## Cd2HgTe6Zn3 [P3m1]
HSE06 hybrid DFT results
computed direct gap Eg,dir: 1.240 eV
hole effective mass (harmonic mean over directions): 0.257 m_0

## Au2GaO6Sc [P2/m]
MACE-MPA-0 (machine-learned potential) results
bulk modulus: 117 GPa

## BaLi2Sb2Sr [P-4m2]
HSE06 hybrid DFT results
V/N: 35.9 A^3/atom

## AlCrNiTi [F-43m], uniaxial strain ε = -2.4% along [001]
r2SCAN meta-GGA results
maximum spin magnetic moment on a single atom: 3.577 μ_B
E_strained − E_unstrained: 2.430 meV/atom
tension-positive uniaxial stress: -2.387 GPa

## HfW2O8 [P-3m1]
HSE06+D3 results
computed bandgap energy: 5.25 eV

## GeLiNiSc [F-43m]
MACE-MPA-0+D3(BJ) (machine-learned potential) results
V/N: 13.2 A^3/atom

## AlAs2In2N [P3m1], at the lattice parameters of In2AlNSb2
r2SCAN meta-GGA results
average nearest-neighbor distance ⟨dNN⟩: 2.374 Å
⟨dNN⟩ (As site, 4-fold coordination): 2.678 Å

## Ag6InSn [Fm-3m]
WC results
average DOS within approximately ±0.2 eV of the Fermi level: 0.308 states/eV per atom

## BeCdO2 [I-42d], pressure: 1.5 GPa
GGA-PBEsol results
V/N: 10.3 A^3/atom

## Hf3MnO [Pm-3m]
MACE-MPA-0 (machine-learned potential) results
lowest zone-center optical phonon frequency (negative if imaginary): 79.02 1/cm

## Gd3Na2InS6 [C2/m]
SevenNet-0 (machine-learned potential) results
lowest zone-center optical phonon frequency (negative if imaginary): 53.25 1/cm

## Cs2AgTaSe4 [Fddd]
GGA-PBEsol results
remark: without LO-TO splitting
ω_max(Γ): 279 1/cm